- monoclinic Al2YScN4 in Pm, No. 6: DFT (PBE) crystal density 3.875 g/cm^3, mean nearest-neighbour (NN) spacing 1.967 Å, a-axis length 5.087 Å, b-axis length 3.368 Å, unit-cell edge length c 6.099 Å, angle between the a and c axes of the conventional cell 90.70 deg
- trigonal Ni2Ir3CoSi3 in P3m1, No. 156: vdW-DF-C09 net magnetization 0.29 Bohr magnetons per atom